Calculated properties

Task: estimate the r²SCAN result for Ni9Si2As (113) (space group P4/mmm, No. 123).
Answer: energy of adsorption of H2O (r²SCAN meta-GGA) -0.45 eV, energy of adsorption of NH3 (r²SCAN meta-GGA) -0.97 eV and H2O adsorption energy minus NH3 adsorption energy with the r2SCAN meta-GGA functional 0.51 eV

Q: What does r²SCAN give for Cr23C6-type Ni23B6 (111)?
A: The energy of adsorption of H2O (r²SCAN meta-GGA) is -0.70 eV, the energy of adsorption of NH3 (r²SCAN meta-GGA) is -1.14 eV and the H2O adsorption energy minus NH3 adsorption energy with the r2SCAN meta-GGA functional is 0.44 eV.

Q: What does r²SCAN give for W3Ni2Ir3 (100) (space group Amm2, No. 38)?
A: The energy of adsorption of H2O (r²SCAN meta-GGA) is -0.89 eV.

Task: estimate the r²SCAN result for the (111) surface of Ni13Ir8Si2B6 (space group Fm-3m) (slab: large).
Answer: energy of adsorption of H2O (r²SCAN meta-GGA) -0.58 eV, energy of adsorption of NH3 (r²SCAN meta-GGA) -0.96 eV and H2O adsorption energy minus NH3 adsorption energy with the r2SCAN meta-GGA functional 0.38 eV